{"compound": "amorphous multicomponent oxide with In, Ga and Zn cations in a mole ratio of 1:3:2", "system": "O atom (bonded to 1 In and 2 Ga at 1.85 to 2.08 Å), undefected host, quenched structure no. 2", "method": "r2SCAN with semicore states", "remark": "such values missed their lab check; a learned potential made the glass", "¹⁷O C_Q [MHz]": 4.92}
{"compound": "exchange reaction TaF₅(g) + TiCl₄(g) → TaClF₄(g) + TiCl₃F(g)", "method": "ωB97X-D3(BJ)", "interatomic distance R(Ta-Cl) of the newly created bond in the first product [Å]": 2.27, "MBO(Ta–Cl) for the new bond in the first product": 1.19, "partial atomic charge (Hirshfeld) on Ta in product 1 [e]": 0.93, "newly formed Ti–F bond distance in product 2 [Å]": 1.73, "Mayer bond order (MBO) of the newly formed Ti–F bond in the second product": 1.03, "net charge on Ti in the second product from Hirshfeld population analysis [e]": 0.52}
{"compound": "gas-phase dissociative electron attachment e⁻ + Ti(OMe)2 → Ti(OMe)⁻ + OCH3", "method": "PBE0-D3(BJ)//ωB97X-D3(BJ)", "remark": "not checked against measurements", "thermodynamic energy threshold E_thr at 0 K [eV]": 4.16}
{"compound": "vacancy-compensated Al-doped Pca2₁ HfO₂, Al on 6.25% of cation sites and vacancies on 1.56% of O sites", "system": "(111) film, +2% biaxial strain, Hf₃₀Al₂O₆₃ SQS cell, single domain, axis 1 = long axis, axis 3 ∥ P (fluorite reference)", "method": "r2SCAN+rVV10", "clamped-ion term e33^(0) [C/m²]": 0.46, "internal-strain contribution to the piezoelectric constant e33 [C/m²]": -1.81, "elastic constant C33 without internal-strain relaxation [GPa]": 450}
{"compound": "unimolecular decomposition of TiClI(g) to TiI(g) and Cl(g)", "method": "ωB97M-V//ωB97X-D3(BJ)", "remark": "not checked against measurements", "bond strength (BDE, 0 K) [eV]": 5.00}
{"compound": "H-terminated Si(001)-(2×1) with nonrebonded SB steps", "system": "reaction GeH4(g) + H* → GeH3* + H2(g) (exchange with a surface group; the molecule's Ge atom gives one of its own H atoms to the leaving group, and takes the surface's) at a surface Si atom at a step's edge, lateral cell area of 4.73 nm²", "method": "r2SCAN+rVV10", "ΔZPE_ads before reaction [eV]": 0.03, "difference in zero-point energy between the separated products and the separated reactants (products minus reactants) [eV]": -0.09}
{"compound": "GaF3(01-12) at its fivefold site", "system": "reaction Ga* + F* + HCOOH(g) → Ga(HCOO)* + HF(g) at a top Ga atom (originally bonded to 5 F), 2.01 nm² cell", "method": "ωB97M-V//r2SCAN+rVV10", "remark": "not checked against measurements", "reaction energy of the ligand uptake step [eV]": -1.15}
{"compound": "formation of [ZrF₅(H₂O)]⁻ from [ZrF₄(H₂O)₄] and F⁻ in aqueous solution with release of 3 H₂O", "method": "PBE0-D3(BJ)/SMD//B3LYP-D4 with no outer waters", "remark": "the same calculation in ωB97M-V/SMD missed its lab check; the method's mean absolute error on like measurements is 8.8 log units", "log K for binding at 25 °C": 24.6}
{"compound": "gas-phase reaction W(CO)5(PEt3) → W(CO)4(PEt3) + CO", "method": "r2SCAN-D4//PBE0-D3(BJ)", "remark": "this method missed its lab check", "ΔH_diss(298 K) of the bond [kJ mol⁻¹]": 202.2}
{"compound": "RuAl(110) slab, initially bare, with H surface coverage of 4.0 atoms per square nanometre", "system": "reaction 1/2 H2(g) → H(surface), A = 1.00 nm² per surface cell", "method": "rev-vdW-DF2//r2SCAN+rVV10", "remark": "r2SCAN+rVV10 missed its lab check; r2SCAN+rVV10's magnetism here may be an artefact", "coverage-averaged reaction energy, 0 → this coverage [eV]": -0.68, "interval-averaged reaction energy (coverage from 1.0/nm² to the current coverage) [eV]": -0.69}
{"compound": "low-density amorphous structure of InGaZnO₄ at 4.75 grams per cubic centimetre", "system": "Zn atom (bonded to 5 O at 1.88 to 2.46 Å), undefected host, quenched structure no. 2", "method": "DFT (r2SCAN)", "remark": "such values missed their lab check; a learned potential made the glass", "⁶⁷Zn NMR quadrupolar coupling parameter C_Q [MHz]": -28.3, "asymmetry parameter η of the electric field gradient tensor": 0.47}
{"compound": "ZrBeSi", "space_group": "P6₃/mmc", "system": "r²SCAN geometry", "method": "DFT-PBEsol", "ballistic-limit conductance per cross-sectional area, current crossing the (0001) plane [×10¹⁵ S/m²]": 0.190, "ballistic-limit conductance per cross-sectional area, current crossing the (101̄0) plane [×10¹⁵ S/m²]": 0.178, "ballistic-limit conductance per cross-sectional area, current crossing the (112̄0) plane [×10¹⁵ S/m²]": 0.176, "ballistic-limit conductance per cross-sectional area, current crossing the (101̄1) plane [×10¹⁵ S/m²]": 0.181}
{"compound": "gas-phase dissociation GeMe3(CF3) → GeMe2(CF3) + CH3", "method": "B2GP-PLYP-D3(BJ)//ωB97X-D3(BJ)", "remark": "not checked against measurements", "bond strength (BDE, 0 K) [eV]": 3.45}
{"compound": "reaction of adsorbed TiF with adsorbed H to give adsorbed Ti and adsorbed HF on the Al-terminated (110) surface of Al₃Ti", "method": "RPBE//rev-vdW-DF2", "remark": "a lower minimum lies just before the saddle", "ETS − EIS, with the reactants adsorbed separately as the initial state [eV]": 2.21}
{"compound": "vacancy of Se beside a vacancy of Se across the layer in free-standing monolayer 2H-WSe2", "method": "rev-vdW-DF2", "remark": "not checked against measurements", "binding energy for neutral defects (isolated defects minus complex) [eV]": 0.51}
{"compound": "amorphous In-Ga-Zn oxide (In:Ga:Zn = 2:3:1)", "system": "O atom (bonded to 1 In and 2 Ga; 3.66 Å from the defect) at interstitial H (charge +1; as a hydroxyl; nearest metals Ga at 2.4 Å, In at 2.6 Å, In at 2.9 Å, Zn at 3.0 Å and Ga at 3.1 Å)", "method": "LAK on r2SCAN geometries", "remark": "such values missed their lab check; a learned potential made the glass; includes a lasting rearrangement of the glass", "¹⁷O C_Q [MHz]": 5.01}
{"compound": "peroxo species hosting self-trapped holes (charge state +2) in amorphous In-Ga-Zn-O (cation composition 5:1:6)", "system": "on atoms within a few Å of an O site at the top of the valence band, originally bonded to Zn at 1.99 Å, Zn at 2.01 Å, In at 2.10 Å, Zn at 2.17 Å", "method": "DFT (r2SCAN)", "remark": "a learned potential made the glass; not checked against measurements, and a related check on crystals missed; one site in one model; the holes would rather be in the valence band", "transition level ε(2+/0) measured down from the CBM [eV]": 1.48, "transition level ε(2+/0) measured from the VBM [eV]": -0.38}
{"compound": "NH₂/NH-terminated amorphous Si₃N₄ (4.3 NH₂/nm², 4.3 NH/nm²)", "system": "reaction N-H* + RuCpEt(CO)2 → N-RuEt(CO)2* + CpH (RuCpEt(CO)2 = dicarbonyl(cyclopentadienyl)(ethyl)ruthenium) at a full inhibitor layer of acetylacetone (enol) (bound by Hacac + NH2* → C5H7O2* + NH3; 3.4 per nm²), less one molecule per cell,, slab cell with a surface area of 1.16 nm²", "method": "ωB97M-V//r2SCAN+rVV10", "remark": "not checked against measurements; its edge-sharing tetrahedra may be unusually reactive; one patch of a glass that a learned potential made; the slab has a lower form", "E(adsorbed products) − E(separated reactants) [eV]": 1.33}
{"compound": "gas-phase ligand exchange Cu(Me-amd) + AlH3 → CuH + AlH2(Me-amd)", "system": "Me-amd: N,N'-dimethylacetamidinate", "method": "CCSD(T)//ωB97X-D3(BJ)", "remark": "not checked against measurements", "enthalpy change of the reaction at 298 K [kJ mol⁻¹]": -138.8}
{"compound": "interstitial O₂ molecule in amorphous In-Ga-Zn oxide (In:Ga:Zn = 2:1:2)", "system": "at a site beside a void where it rests at charge 0 as a triplet O2 molecule, with O bonded to Zn at 2.35 Å, and O bonded to In at 2.56 Å, Fermi level at the conduction band minimum, against O2 gas", "method": "HISS", "remark": "a learned potential made the glass; not checked against measurements, and a related check on crystals missed; without dispersion; one site in one model", "charged-state formation energy (q = 0) [eV]": 1.31, "charged-state formation energy (q = -1) [eV]": 0.34, "charged-state formation energy (q = -2) [eV]": -0.49}
{"compound": "amorphous In-Zn oxide (In:Zn = 1:2)", "system": "H atom (neighbours Zn at 1.74 Å (which has 3 O), Zn at 1.85 Å (4 O), In at 2.04 Å (4 O); nearest O at 2.58 and 2.65 Å) at an O vacancy holding one H (charge 0; as H on metal; the missing O was bonded to 1 In and 2 Zn; nearest metals Zn at 1.8 Å, Zn at 2.0 Å, In at 2.1 Å, In at 3.2 Å and Zn at 3.3 Å)", "method": "HSE06 on r2SCAN geometries", "remark": "not checked against measurements; a learned potential made the glass; it may ionize in a larger cell; this form is never the stable one in HSE06", "¹H isotropic hyperfine coupling constant [MHz]": 13, "smallest-magnitude principal value of the ¹H hyperfine tensor [MHz]": 11.7, "second-strongest principal hyperfine coupling to the hydrogen-1 nucleus [MHz]": 12.1, "¹H hyperfine coupling tensor principal component (largest in magnitude) [MHz]": 15.2}
{"compound": "the reaction SiI2CH2CHCH2* → CH2CHCH2* + SiI2* on Si-terminated PtSi(011) (axes b < a < c)", "method": "optB88-vdW//rev-vdW-DF2", "remark": "the same calculation in rev-vdW-DF2 missed its lab check; a lower path, on which other bonds change too, may exist", "activation energy (Ea) relative to the adsorbed reactant state [eV]": 1.26}
{"compound": "Sn(NMe2)4 adsorbed on Ru(0001), with a quarter layer of O in hcp hollows (2×2)", "system": "coverage 0.99 per nm², reacted: split into SnC6H18N3 (on Ru) and C2H6N (on Ru), 1 Sn-N bond opened", "method": "rev-vdW-DF2", "remark": "not checked against measurements; other products may be lower", "energy of reactive adsorption from the gas phase, negative for exothermic adsorption [eV]": -3.48}
{"compound": "amorphous indium gallium oxide with an atomic In:Ga ratio of 2:1", "system": "O atom (bonded to 3 In and 1 Ga; 3.86 Å from the defect) at an O vacancy (charge 0; the missing O was bonded to 2 In and 1 Ga; nearest metals In at 1.5 Å, In at 1.8 Å, Ga at 1.9 Å, Ga at 3.5 Å and In at 3.6 Å)", "method": "HSE06 on r2SCAN geometries", "remark": "such values missed their lab check; a learned potential made the glass", "¹⁷O C_Q [MHz]": 3.09}